{"formula": "tetragonal SrCaLaBiO6", "sg": "P-4n2", "xc": "r2SCAN", "formation energy per atom [eV per atom]": -2.6}